DFT (r2SCAN) run on AuSe (space group C2/m, monoclinic) finished: net moment = 0.00 μB per atom
r2SCAN+rVV10 run on In4Sn3O12 (space group P-1, triclinic) finished: net moment = 0.00 μB per atom
DFT (r2SCAN) run on D022 HfGa3 (space group I4/mmm) finished: net moment = 0.00 μB per atom
DFT (r2SCAN) run on YMnB (space group P4/nmm, tetragonal) (remark: the magnetic order is undecided) finished: net moment = 0.69 μB per atom
DFT (r2SCAN) run on zinc-blende CoO (space group F-43m) finished: net moment = 0.00 μB per atom
hybrid DFT (HSE06) run on antifluorite Mg2Ge finished: net moment = 0.00 μB per atom
DFT (r2SCAN) run on β-TaRu finished: net moment = 0.27 μB per atom
r2SCAN+rVV10 run on Pb2TeO5 (space group C2/c, monoclinic) finished: net moment = 0.00 μB per atom
r2SCAN+rVV10 run on Na2H4Te2O7 (space group P-1, triclinic) finished: net moment = 0.00 μB per atom
DFT (r2SCAN) run on Sr2FeH6 (space group Fm-3m, cubic) finished: net moment = 0.00 μB per atom
DFT (r2SCAN) run on CrTaO4 (space group I4_1md, tetragonal) finished: net moment = 0.00 μB per atom
r2SCAN+rVV10 run on Tl4SeI2 (space group Cmce, orthorhombic) finished: net moment = 0.00 μB per atom
DFT (r2SCAN) run on KUO3 (space group Pm-3m, cubic) finished: net moment = 0.00 μB per atom
DFT (r2SCAN) run on Ti4Os3Be (space group P4/mmm, tetragonal) finished: net moment = 0.00 μB per atom
r2SCAN+U run on Bi4V2O11 (space group P2_1/c, monoclinic) finished: net moment = 0.00 μB per atom
r2SCAN+U run on Cu6FeO8 (space group Fm-3m, cubic) (remark: the magnetic order is undecided) finished: net moment = 0.27 μB per atom
DFT (r2SCAN) run on Li3Ca2SbO6 (space group C2/m, monoclinic) finished: net moment = 0.00 μB per atom
r2SCAN+U run on LiMnO2 (space group Pmmn) finished: net moment = 0.00 μB per atom
DFT (r2SCAN) run on SrPt2O6 (space group P-31m, trigonal) finished: net moment = 0.00 μB per atom
DFT (r2SCAN) run on Li9NS3 (space group Pm-3m) finished: net moment = 0.00 μB per atom
DFT (r2SCAN) run on Li3AuBi (space group P2_1/m, monoclinic) finished: net moment = 0.00 μB per atom
DFT (r2SCAN) run on Na6Ca3U2O12 (space group C2, monoclinic) finished: net moment = 0.00 μB per atom
DFT (r2SCAN) run on Mn3Sb (space group P63/mmc) finished: net moment = 0.00 μB per atom
DFT (r2SCAN) run on YMnNi4 (space group F-43m, cubic) finished: net moment = 0.94 μB per atom
DFT (r2SCAN) run on YTaN2 (space group Pnma, orthorhombic) finished: net moment = 0.00 μB per atom
r2SCAN+rVV10 run on Ca2Sb (space group I4/mmm, tetragonal) finished: net moment = 0.00 μB per atom
DFT (r2SCAN) run on KMo3S3 (space group P6_3/m, hexagonal) finished: net moment = 0.00 μB per atom
DFT (r2SCAN) run on KTi4N5 (space group R-3m) finished: net moment = 0.00 μB per atom
DFT (r2SCAN) run on Cs2P3 (space group Fmmm, orthorhombic) finished: net moment = 0.00 μB per atom
DFT (r2SCAN) run on NbNiB3 (space group Cmcm, orthorhombic) (remark: the magnetic order is undecided) finished: net moment = 0.04 μB per atom
r2SCAN+rVV10 run on AgGaGeTe4 (space group I-4, tetragonal) finished: net moment = 0.00 μB per atom
r2SCAN+U run on sarcopside-type Ni3(PO4)2 (remark: the magnetic order is undecided) finished: net moment = 0.15 μB per atom